formula & space group & case & method & remark & conduction-band effective mass [m_0] \\
\hline
Ti2Si3C5 & R3m & -1.5% biaxial strain in the (0001) plane & PBE & doubtful & 1.03 \\